| Formula | Space group | Case | Theory | Remark | Result |
|---|---|---|---|---|---|
| ordered Mo0.25W0.75S2 | Imm2 | -2% biaxial strain in the (010) plane | PET-MAD-S 1.6+D3(BJ) (machine-learned potential) | - | atomic volume 17 Å³ per atom |
| ZrSn2S2Se4 | P3m1 | - | LDA | doubtful: the gap is so narrow that the bands may be inverted | effective mass of electrons 0.46 m0 |